| compound | symmetry | method | splitting of the top two valence bands [eV] |
|---|---|---|---|
| bismuth thiophosphate (BiPS<sub>4</sub>) | Ibca | r2SCAN+rVV10 | 0.00 |
| KNdS<sub>2</sub> | R-3m | r2SCAN+rVV10 | 0.00 |